RuSi (Pm-3m), (110) surface, 16.5 Å slab, relaxed in the 1×1 cell, cut between atomic planes 2.06 Å apart, with Ru and Si outermost on both sides, for the outermost Si atom
functional: r2SCAN
outward displacement from the bulk site: 0.06 Å
lateral displacement from the bulk site: 0.00 Å
Bader charge: 0.47 e
shortest Si-Ru distance: 2.527 Å

Cl-transfer step from adsorbed AlHCl to the Cu(111) surface, AlHCl* → AlH* + Cl*
functional: RPBE//rev-vdW-DF2
remark: this method puts whole depositions too far uphill
reaction energy (each species adsorbed separately): 0.64 eV

ZnO, Zn vacancy, μ_tot(q = +1) = 3 μB, μ_tot(q = 0) = 2 μB
functional: HISS
remark: such values missed their lab check
relaxation energy (charge +1, from the geometry of charge 0): 0.93 eV
Huang Rhys factor (charge +1, from the geometry of charge 0): 31
effective phonon energy (charge +1, along the +1/0 configuration coordinate): 26 meV
relaxation energy (charge 0, from the geometry of charge +1): 1.08 eV
Huang Rhys factor (charge 0, from the geometry of charge +1): 31
effective phonon energy (charge 0, along the +1/0 configuration coordinate): 31 meV

4H-SiC, Fe at an interstitial site, ground-state structure at each charge state q
functional: HSE06
remark: not checked against measurements
transition level above the valence band top at a hydrostatic volume change of -1.5% (+2/+1): 1.025 eV
transition level above the valence band top at a hydrostatic volume change of +1.5% (+2/+1): 0.839 eV
transition level above the valence band top at -2% biaxial strain in the (001) plane (+2/+1): 1.046 eV
transition level above the valence band top at +2% biaxial strain in the (001) plane (+2/+1): 0.646 eV
transition level above the valence band top at -1% strain under uniaxial stress along [100] (+2/+1): 0.900 eV
transition level above the valence band top at +1% strain under uniaxial stress along [100] (+2/+1): 0.855 eV

TiN (100), bare, bis(ethylbenzene)molybdenum adsorbed on a full inhibitor layer of ethanol (bound by EtOH → C2H5O* + ½ H2; 6.7 per nm²), less one molecule per cell,, 1.78 nm² of surface per supercell
functional: r2SCAN+rVV10
shortest distance from the molecule's H to an inhibitor's H: 2.11 Å
height of the precursor's Mo above the undisturbed layer's top heavy atom: 2.5 Å
net Bader charge of the adsorbed molecule: 0.09 e

Y₃Al₅O₁₂ garnet, N at the O position
functional: HSE06
remark: not checked against measurements
zero phonon line (electron capture at charge 0): 3.56 eV
relaxation energy (electron capture at charge 0): 1.24 eV
mean phonon energy (electron capture at charge 0): 68 meV
lower bound on the Huang Rhys factor (electron capture at charge 0): 18.2
classical barrier to nonradiative capture (electron capture at charge 0): 1.09 eV
emission peak if radiative (electron capture at charge 0): 2.32 eV

otherwise H-terminated Ge(001)-(2×1), reaction Si2H6(g) → SiH3* + SiH3* (dissociative adsorption) at the two atoms of one dimer (bare Ge and bare Ge), slab model with a 2.56 nm² lateral cell
functional: HSE06-D3(BJ)//r2SCAN+rVV10 with a ωB97M-V cluster correction
remark: r2SCAN+rVV10 missed its lab check on barriers
activation barrier (from the adsorbed state): 0.34 eV
transition-state energy (relative to the separated reactants): -0.20 eV
reverse barrier: 2.08 eV
overall barrier (largest rise from any state to a later one): 0.34 eV

O vacancy in amorphous ZrO₂ stack with Pt(111) electrodes, N = 9.9×10¹³ cm⁻², 2.1 Å from the electrode's outermost plane at interface 2, site with 1 Pt and 3 Zr bonds
functional: r2SCAN
remark: one site in one model; includes a wider rearrangement of the stack; only its sign was checked against measurements
shift of the electron barrier (positive if the effective work function rises): -0.15 eV

hydroxylated monoclinic ZrO2(001), with 7.5 bridging OH per nm², etch step *Zr + *OH + HBr(g) → *Zr-Br + H2O(g) (HBr turning OH into H2O), simulation box with 1.07 nm² in-plane area
functional: RPBE//r2SCAN+rVV10
remark: not checked against measurements
adsorption energy before reaction (negative if bound): 0.05 eV
reaction energy (from the separated reactants to the separated products): -0.01 eV
reaction energy (from the separated reactants to the separated products, at the best site found): 0.12 eV
reaction energy (from the separated reactants to the adsorbed products, before desorption): -0.40 eV
desorption energy of the gaseous product: 0.39 eV

e + SiH₂FCl → F + SiH₂Cl+ + 2e (dissociative ionization, gas phase)
functional: B2GP-PLYP-D3(BJ)//ωB97X-D3(BJ)
remark: not checked against measurements
thermochemical threshold energy at 0 K: 14.36 eV

pristine surface of amorphous InGaZnO₄, Sn atom (bonded to 4 N, and to 2 O of the surface) of intact adsorbed Sn(NMe2)4, at a coverage of 0.86/nm²
functional: PBEsol ΔSCF on r2SCAN+rVV10 geometries
remark: its lab check passed, but had no case like this; one small patch, and a learned potential made the glass; its calibration, in a metal, may not carry over
core-level Sn 3d5/2 binding energy (from the vacuum level of the adsorbate-free surface, calibrated to one measured line): 492.15 eV

beta-Si₃N₄ (P6₃/m), Se at the N position, charge -3, on the N site with 3 Si at 1.73 to 1.74 Å, atom: Se with 5 Si at 2.30 to 2.90 Å and 6 N at 2.67 to 2.93 Å, part of the defect
functional: r2SCAN ΔSCF
remark: such values missed their lab check, which had only other elements
core-level Se 3d binding-energy shift (relative to Se on N's site at charge +1): -4.70 eV
initial-state part of the Se 3d shift (relative to Se on N's site at charge +1): -4.29 eV
final-state (screening) part of the Se 3d shift (relative to Se on N's site at charge +1): -0.41 eV

AlN(0001), with NH2 on three in four of the top Al atoms and NH3 on the rest, carrying the product of N-H* + MoO2Cl2 → N-MoO2Cl* + HCl, reaction MoO2Cl* + H2 → MoHO2* + HCl, 1.00 nm² cell
functional: r2SCAN+rVV10
remark: not checked against measurements; the polar slab has an unscreened field; the precursor's own reaction is doubtful; the reference surface relaxed to a lower form
activation barrier (from the adsorbed state): 1.49 eV
transition-state energy (relative to the separated reactants): 1.40 eV
reaction energy (from the separated reactants to the separated products): 1.84 eV
reaction energy (from the separated reactants to the separated products, with the surface annealed): 1.57 eV

amorphous oxide with a metal composition of In:Ga:Zn = 1:3:6, O atom (bonded to 2 Ga and 1 Zn at 1.79 to 1.96 Å), quenched sample no. 1, free of defects
functional: LAK on r2SCAN geometries
remark: such values missed their lab check; a learned potential made the glass
quadrupole coupling C_Q of ¹⁷O: 4.59 MHz

gas-phase reaction Sn(NCO)4 → Sn(NCO)3 + NCO
functional: PBE0-D3(BJ)
Sn-N distance to the leaving ligand in the reactant: 1.988 Å
total Wiberg-Mayer bond order to the leaving ligand: 0.73
relaxed force constant of the bond that breaks: 288 N/m
Bader charge on the leaving ligand in the reactant: -0.61 e
electronic dissociation energy to unrelaxed fragments: 364 kJ/mol

reaction Zn(Me-amd)* → Zn* + Me-amd* on Ru(0001), Me-amd: N,N'-dimethylacetamidinate
functional: r2SCAN+rVV10//rev-vdW-DF2
remark: this method puts whole depositions too far uphill
reaction energy (each species adsorbed separately): -0.37 eV